According to r2SCAN+rVV10, aminated monoclinic HfO2(001), with 3.8 bridging NH2 and 3.8 bridging OH per nm², after replacing 3.8 NH2 per nm² by F (1.05 nm² cell) (remark: from a provisional projection; the starting surface has a lower form) has a ⟨ICOHP⟩ of F–Hf bonds, added F bound to 2 Hf of -3.89 eV and an ICOBI_avg (F–Hf) for added F with 2 F–Hf bonds of 0.39.